Calculated properties

Crystal & Symmetry & Case & Method & Remark & Result & measured \\
\hline
SrCdAl3 & I4mm & - & r2SCAN meta-GGA & - & E$_{form}$ -0.27 eV atom⁻¹ & - \\
Si2BP & I-42d & - & HSEsol & - & volume per atom 14.9 Å3/atom & - \\
VCu$_2$ & I4/mmm & (103) surface & r2SCAN meta-GGA & - & surface formation energy 1.90 J/m^2 & - \\
ordered InTe$_{0.5}$Se$_{0.5}$ & R3m & - & r2SCAN+rVV10 & - & G-modulus 14 GPa; Young modulus 35 GPa & - \\
Co$_2$Ni$_2$Cu & P-3m1 & - & r2SCAN meta-GGA & - & D$_{calc}$ 9.23 g/cc; energy above the convex hull of competing phases 31 meV per atom; cohesive energy per atom 4.52 eV atom⁻¹; DOS at the Fermi level 0.63 per eV per atom & - \\
K2TiO3 & Cmcm & - & HSE06 hybrid DFT & - & calculated smallest direct gap 5.18 eV & - \\
Fe10Al6B & P-31m & (0001) surface & r2SCAN meta-GGA & - & hydrogen adsorption energy calculated with the r²SCAN functional -0.52 eV; r²SCAN adsorption energy of CO -1.88 eV; ΔE(H*) − ΔE(CO*) computed with r2SCAN 1.36 eV & - \\
boron subarsenide (B$_6$As) & - & - & r2SCAN meta-GGA & - & D$_{calc}$ 3.59 g/cc; energy above the convex hull of competing phases -180 meV per atom; cohesive energy per atom 5.90 eV atom⁻¹ & density = 3.59 g/cm³ (boron carbide type, rhombohedral, 300 K, pycnometric) \\
D022 tantalum trialuminide & I4/mmm & (112) surface & r2SCAN meta-GGA & on (112), with the saddle 0.82 eV below the gas & r2SCAN E$_{act}$ for surface dissociation of H$_2$ (gas-phase initial state) 0 eV & - \\
La$_3$Ga & Pm-3m & (311) surface & r2SCAN meta-GGA & - & work function φ 2.81 eV & - \\
strontium pyrotantalate & Cmcm & - & evGW0 from r2SCAN & - & E$_g$^dir (evGW₀) 5.40 eV & band gap = 4.6 eV (powder) \\
Ba$_7$Bi$_3$O$_2$ & I4/mmm & - & r2SCAN meta-GGA & - & elongation of the equilibrium crystal shape 1; ECS flatness 1.17; relative area of the most exposed facet family in the Wulff construction 29 %; area-weighted mean surface energy from the Wulff construction 0.40 J/m^2; E$_{form}$ (5 nm NP) -1.579 eV atom⁻¹; Wulff crystal sphericity 0.92 & - \\